DFT results

Ba2SrSb2AsP3 (space group Cm); r2SCAN; ρ 4.847 g/cc; ⟨d<sub>NN</sub>⟩ 2.759 Å; lattice constant a 16.25 Å; b-axis length 4.666 Å; cell length c 7.073 Å; interaxial angle β in the conventional cell 98.69 °
Mo3SSe4Te (space group Cm), -3.6% biaxial strain in the (100) plane; GFN1-xTB (tight binding) (remark: doubtful: it relaxed to a cell whose proportions differ from the given one's by over 8%); atomic volume 18.8 Å^3/atom